## TaS2, 2D slab
rev-vdW-DF2 results
density of states within about 0.2 eV of the Fermi energy: 0.752 states/eV per atom

## HfSTe, 2D slab, bilayer, parallel stacking, S over Te
GGA-PBE results
density of states within about 0.2 eV of the Fermi energy: 0.313 states/eV per atom